We ran DFT-r2SCAN on an O atom (bonded to 1 In and 2 Ga at 1.82 to 2.15 Å) in amorphous In-Ga oxide (In:Ga = 1:1) (defect-free, quenched sample 4) (remark: such values missed their lab check; a learned potential made the glass) and found that its oxygen-17 quadrupolar coupling C_Q is 5.35 MHz and its asymmetry parameter of the nuclear quadrupole interaction is 0.40.
When the gas-phase dissociative electron attachment e⁻ + Zr(NHMe)4 → Zr(NHMe)3 + NHMe⁻ is calculated with PBE0-D3(BJ)//ωB97X-D3(BJ) (remark: not checked against measurements), the 0 K thermochemical limit for the reaction is 3.48 eV.